Calculations on a Pd_Nb center in tetragonal Nb4N3 in I4/mmm (the lowest of the inequivalent sites) with r²SCAN (remark: not checked against measurements) yield a solution energy of Pd relative to bulk Pd and bulk Nb of 2.47 eV.